{"compound": "hexagonal lanthanum(III) oxide", "space_group": "P-3m1", "system": "defect pair of lanthanum-site yttrium and lanthanum-site strontium, charge 0, spin 1/2, about C1 symmetry, nucleus: Sr with 7 O at 2.42 to 2.88 Å, part of the defect, 2.72 Å from the atom with the most spin", "method": "r2SCAN on HSE06 geometries", "remark": "a lower, rearranged state exists; the isotropic part lacks core polarization", "strontium-87 Fermi-contact hyperfine coupling [MHz]": 7.31, "⁸⁷Sr anisotropic hyperfine coupling b (A∥ = a + 2b) [MHz]": 0.35}
{"compound": "monoclinic hafnium dioxide", "system": "defect pair of hafnium-site tantalum and hafnium-site strontium, charge -2, spin 1/2, about C1 symmetry, nucleus: Sr with 7 O at 2.28 to 2.47 Å, part of the defect, 3.32 Å from the atom with the most spin", "method": "PBEsol on HSE06 geometries", "remark": "the isotropic part lacks core polarization", "strontium-87 Fermi-contact hyperfine coupling [MHz]": 0.22, "⁸⁷Sr anisotropic hyperfine coupling b (A∥ = a + 2b) [MHz]": -0.11}
{"compound": "tetragonal SrTiO3", "space_group": "I4/mcm", "system": "Os on Ti's site, charge +3, spin 1/2, about C1 symmetry, nucleus: Sr with 12 O at 2.67 to 2.89 Å, 3.45 Å from the atom with the most spin, mean of 2 alike", "method": "DD-PBE0 on HSE06 geometries", "remark": "some of the distortion may be the host's own; the isotropic part lacks core polarization", "strontium-87 Fermi-contact hyperfine coupling [MHz]": -1.05, "⁸⁷Sr anisotropic hyperfine coupling b (A∥ = a + 2b) [MHz]": -0.23}